Calculated properties

1. Ba4TeO3 [Pm-3m]: SCAN (remark: doubtful: it includes the strain energy of another functional's geometry) energy of mixing from BaO and BaTe in the Fm-3m structure 560.6 meV/atom
2. Ba2TeO [P4/mmm, tetragonal]: OFR2 (remark: doubtful: the cell and its end members may not have kept one structure) energy of mixing from BaO and BaTe in the Fm-3m structure 538.9 meV/atom